Simulation summary

Interstitial Ta (Ta_i) in wurtzite gallium(III) nitride [P63mc] (total magnetic moment 1 μB for q = +2 and 0 μB for q = +1, metastable configuration at q = +2) was studied in HISS (remark: the same atoms are lower as another defect; such values missed their lab check), where its relaxation energy (charge +2, from the geometry of charge +1) equals 0.85 eV, its Huang Rhys factor (charge +2, from the geometry of charge +1) equals 42, its effective phonon energy (charge +2, along the +2/+1 configuration coordinate) equals 18 meV, its relaxation energy (charge +1, from the geometry of charge +2) equals 0.86 eV, its Huang Rhys factor (charge +1, from the geometry of charge +2) equals 41 and its effective phonon energy (charge +1, along the +2/+1 configuration coordinate) equals 18 meV. The Au-Se pair (AuSi–SeSi) in c-silicon (net magnetization 2 μB (q = +1), 1 μB (q = 0)) was studied in DFT (r2SCAN) (remark: the spin is unsure; such values missed their lab check), where its relaxation energy (charge +1, from the geometry of charge 0) equals 0.14 eV, its Huang Rhys factor (charge +1, from the geometry of charge 0) equals 9.7, its effective phonon energy (charge +1, along the +1/0 configuration coordinate) equals 15 meV, its relaxation energy (charge 0, from the geometry of charge +1) equals 0.11 eV, its Huang Rhys factor (charge 0, from the geometry of charge +1) equals 7.9 and its effective phonon energy (charge 0, along the +1/0 configuration coordinate) equals 14 meV. The Ti-vacancy pair (TiSi–VN) in β-silicon nitride (nitrogen site having 3 silicon neighbours, mean distance 1.73 Å, excess of spin-up over spin-down worth 0 μB at charge -1 and 1 μB at charge -2, charge -2 relaxed to a metastable form) was studied in DD-r2SCAN (remark: such values missed their lab check), where its relaxation energy (charge -1, from the geometry of charge -2) equals 0.66 eV, its Huang Rhys factor (charge -1, from the geometry of charge -2) equals 9.0, its effective phonon energy (charge -1, along the -1/-2 configuration coordinate) equals 62 meV, its relaxation energy (charge -2, from the geometry of charge -1) equals 0.67 eV, its Huang Rhys factor (charge -2, from the geometry of charge -1) equals 9.3 and its effective phonon energy (charge -2, along the -1/-2 configuration coordinate) equals 61 meV. The Si self-interstitial (Si_i) in 3C-silicon carbide (net magnetization 1 μB (q = +3), 2 μB (q = +2)) was studied in hybrid DFT (HSE06) (remark: the spin is unsure; depends on the cell's size; such values missed their lab check), where its relaxation energy (charge +3, from the geometry of charge +2) equals 0.13 eV, its Huang Rhys factor (charge +3, from the geometry of charge +2) equals 1.5, its effective phonon energy (charge +3, along the +3/+2 configuration coordinate) equals 62 meV, its relaxation energy (charge +2, from the geometry of charge +3) equals 0.12 eV, its Huang Rhys factor (charge +2, from the geometry of charge +3) equals 1.4 and its effective phonon energy (charge +2, along the +3/+2 configuration coordinate) equals 56 meV. The Ca-H pair (Ca_Hf–H_i) in monoclinic hafnia [P21/c] (net magnetization 1 μB (q = 0), 0 μB (q = -1)) was studied in hybrid DFT (HSE06) (remark: one charge is never the lowest (negative U); from an extrapolated curve; such values missed their lab check), where its relaxation energy (charge 0, from the geometry of charge -1) equals 1.24 eV and its Huang Rhys factor (charge 0, from the geometry of charge -1) equals 38.